Simulation summary

Crystal; Theory; Remark; Valence-band offset (film minus the substrate) [eV]; Conduction-band offset (film minus the substrate) [eV]
R-3m Ba3P2O8 (0001) deposited on R-3m Ba3As2O8 (0001); r2SCAN+rVV10 with HSE06 band edges; -; 0.224; 1.01
Fm-3m KBr (100) deposited on F-43m ErAuSn (110), lattice match 3; r2SCAN+rVV10 with HSE06 band edges; 4f levels left out; -4.08; 1.41
Pnma Sr2Si (100) deposited on 4H SiC (10-10); r2SCAN+rVV10 with HSE06 band edges; -; 1.24; -1.11
Fd-3m Ge (100) deposited on P21/c SrNb2O6 (011), lattice match 2; r2SCAN+rVV10 with HSE06 band edges; -; 3.45; -0.388
Fm-3m Na2O (111) deposited on F-43m BAs (111)A, lattice match 3; r2SCAN+rVV10 with HSE06 band edges; -; -0.685; 1.15
Pnnm InS (010) deposited on Pnma SnS (100), lattice match 2; r2SCAN+rVV10 with HSE06 band edges; -; -1.62; -0.961
C2/c Y2SiO5 (20-1) deposited on I-42d CuGaS2 (110); r2SCAN+rVV10 with HSE06 band edges; -; -2.95; 1.43
P-4m2 HgCdTe2 (001) [zincblende (100)] deposited on P2/c MgWO4 (11-1); r2SCAN+rVV10 with HSE06 band edges; -; 3.68; -0.699
Pnma Sb2Se3(100) on P21/c TaON(111); r2SCAN+rVV10 with HSE06 band edges; -; 1.47; -0.262
P-4m2 CdZnTe2 (100) [zincblende (110)] deposited on P42/mnm CoF2 (100); r2SCAN+rVV10 with HSE06 band edges; -; 1.99; -1.45
F-43m ZnS(110) on Pnma CaSc2O4(001); r2SCAN+rVV10 with HSE06 band edges; -; 1.25; -0.543
P-43m Cu3TaSe4 (110) deposited on P42/mnm SnO2 (100); r2SCAN+rVV10 with HSE06 band edges; -; 2.79; 2.34
Fm-3m Rb2Te(111) on I-42d CuInSe2(103), fit 2; r2SCAN+rVV10 with HSE06 band edges; -; 0.0574; 1.84
Fm-3m CaF2 (110) deposited on C2/c Y2MoO6 (010), lattice match 2; r2SCAN+rVV10 with HSE06 band edges; -; -3.00; 3.17
Fd-3m La2Zr2O7 (110) deposited on Fm-3m GeTe (110); r2SCAN+rVV10 with HSE06 band edges; -; -3.34; 1.92
R-3m RbPrSe2 (0001) deposited on R-3m Sb2Te3 (0001); r2SCAN+rVV10 with HSE06 band edges; 4f levels left out; 0.457; 2.76
F-43m ZnTe (100) deposited on P4/nmm CaHCl (001); r2SCAN+rVV10 with HSE06 band edges; -; 2.46; -0.427
F-43m GaP (110) deposited on P63/mmc LaSeF (10-10); r2SCAN+rVV10 with HSE06 band edges; -; 0.796; 0.560
Fd-3m ZnCr2O4 (100) deposited on Fd-3m ZnGa2O4 (100); r2SCAN+rVV10 with HSE06 band edges; -; 1.29; 1.13
P-3m1 MgO2H2 (0001) deposited on R-3c Al2O3 (0001); r2SCAN+rVV10 with HSE06 band edges; -; -1.83; -3.48
Fdd2 Sr3P4 (110) deposited on I-42d CuInS2 (110); r2SCAN+rVV10 with HSE06 band edges; -; 0.303; 0.615
Ia-3d Y3Al5O12 (110) deposited on F-43m NbFeSb (110); r2SCAN+rVV10 with HSE06 band edges; -; -3.56; 1.43
Pnnm RuSb2(010) on Fm-3m MgO(100), fit 2; r2SCAN+rVV10 with HSE06 band edges; -; 1.34; -4.84
Pbcn MgNb2O6 (010) deposited on P3221 SiO2 (01-11); r2SCAN+rVV10 with HSE06 band edges; -; 0.331; -2.35
P41212 SiO2 (001) deposited on Fm-3m MgSe (100); r2SCAN+rVV10 with HSE06 band edges; -; -3.04; 1.97
I4/mmm BaO2 (110) deposited on R-3m Bi2Se3 (0001); r2SCAN+rVV10 with HSE06 band edges; -; 0.0356; 3.67
R-3m RbLuS2 (0001) deposited on Cmcm Ta3N5 (001); r2SCAN+rVV10 with HSE06 band edges; -; 1.95; 2.95
R-3m KTbS2 (10-14) deposited on F-43m BAs (110); r2SCAN+rVV10 with HSE06 band edges; 4f levels left out; -0.726; 0.660
P212121 Ag2SiO3 (001) deposited on I4/mmm Ca4P2O (001); r2SCAN+rVV10 with HSE06 band edges; -; -1.39; -1.40
P-4m2 CdZnTe2 (100) [zincblende (110)] deposited on F-43m GaN (110); r2SCAN+rVV10 with HSE06 band edges; -; 1.30; -0.175
R-3m Sr2NBr(10-14) on Pnma LaAsTe(001); r2SCAN+rVV10 with HSE06 band edges; -; -0.855; 1.57
Pmc21 InGaN2 (010) [wurtzite (10-10)] deposited on P-6m2 GaSe (0001); r2SCAN+rVV10 with HSE06 band edges; -; -0.131; -0.317